Calculated properties

* RuIr (Pmmn): rev-vdW-DF2 mean density of states in a window of roughly ±0.2 eV centred on EF 0.903 states/eV per atom, Fermi velocity averaged over the Fermi surface 5.164 10⁵ m/s
* Au1 Bi4 Cu1 Sn4(100) surface (#5), 13.2 Å thick: PBEsol (remark: doubtful: it includes the strain energy of another functional's geometry) surface energy per unit area 0.46 J m-2